First-principles data

compound  space group  case  method  result
TiZrIn  I4mm  in the ScZrIn lattice  DFT-PBEsol  DOS near EF (about ±0.2 eV) 0.892 states/eV per atom; average Fermi velocity 2.889 10⁵ m/s; isotropically averaged Drude plasma energy 3.261 eV; in-plane Drude plasma frequency 3.577 eV; bare c-axis plasma frequency ωp,c 2.511 eV; ρ0λ averaged over transport directions 15.70 10⁻¹⁶ Ω m²
YTiNb2Ge2  P4mm  in the YScNb2Ge2 lattice  HSEsol  DOS near EF (about ±0.2 eV) 0.617 states/eV per atom
ZnPdNiIn  F-43m  -  DFT-HSE06  DOS near EF (about ±0.2 eV) 0.340 states/eV per atom; average Fermi velocity 10.27 10⁵ m/s; Hill-averaged shear modulus GH 22.08 GPa; polycrystalline Young's modulus (Hill) 62.88 GPa; single-crystal elastic constant C11 141.7 GPa; single-crystal elastic constant C12 135.2 GPa
Pd5SnSi  P4/mmm  -  DFT-r2SCAN  DOS near EF (about ±0.2 eV) 0.142 states/eV per atom
A15 V3Si  Pm-3n  -2% uniaxial strain along [110]  r2SCAN+D3(BJ)-ATM  DOS near EF (about ±0.2 eV) 1.296 states/eV per atom; energy relative to the unstrained structure 0.710 meV per atom; axial stress under uniaxial loading (tensile positive) -2.352 GPa
Sc2PtCuAl4  Amm2  -  DFT (LDA)  DOS near EF (about ±0.2 eV) 0.311 states/eV per atom
CaTiCu2Ge  I-4m2  in the CaTiIr2Ge lattice  DFT-HSE06  DOS near EF (about ±0.2 eV) 0.334 states/eV per atom
Ba3MgAg2  P4/mmm  -  DFT-HSE06  DOS near EF (about ±0.2 eV) 0.903 states/eV per atom; Hill-averaged shear modulus GH 11.99 GPa; polycrystalline Young's modulus (Hill) 29.69 GPa; single-crystal elastic constant C11 34.31 GPa; single-crystal elastic constant C12 10.84 GPa; single-crystal elastic constant C13 11.54 GPa
Ti3O  Cmmm  -  DFT-PBEsol  DOS near EF (about ±0.2 eV) 0.503 states/eV per atom; average Fermi velocity 3.167 10⁵ m/s; isotropically averaged Drude plasma energy 3.580 eV; ρ0λ averaged over transport directions 14.19 10⁻¹⁶ Ω m²
ω-Mo  -  -  MS2  DOS near EF (about ±0.2 eV) 1.320 states/eV per atom; average Fermi velocity 4.054 10⁵ m/s
CaZnGe  P63mc  at 0.5 GPa  PBEsol+D3(BJ)  DOS near EF (about ±0.2 eV) 0.090 states/eV per atom
LiRh2Al  Fm-3m  -  DFT (LDA)  DOS near EF (about ±0.2 eV) 0.683 states/eV per atom; average Fermi velocity 5.591 10⁵ m/s